Computed values

Formula	Space group	Method	Electron effective mass m* [m_e]
tetragonal Cu1 Li1 O4 Sr2	P4/mmm, No. 123	r2SCAN+D4	1.25